Calculated properties

| compound | system | theory | remark | result |
|---|---|---|---|---|
| Mo(N(CH3)2)4 adsorbed on Si-terminated hexagonal MoSi2(10-11) | - | r²SCAN+rVV10//rev-vdW-DF2 | the same calculation in rev-vdW-DF2 missed its lab check | adsorption energy (negative if bound) -2.89 eV; formation energy (against Mo(s), CH4(g), NH3(g) and H2(g)) 7.35 eV |
| CO(ads) on O-precovered Mo(110) with an O areal density of 11.4 × 10^14 cm⁻² | lateral cell area: 1.75 nm² | rev-vdW-DF2 | this method missed its lab check on clean surfaces; the layer rearranges into a higher form than its reference, and a lower one may exist; the layer has a lower arrangement that the search missed | adsorption energy (negative if bound) -1.31 eV |